We ran MS-B86bl on Sc2WN4 in Fddd and found that its E_form is -1.00 eV per atom.
We ran DFT-r2SCAN on SrAuBi in I4_1md and found that its E_form is -0.76 eV per atom.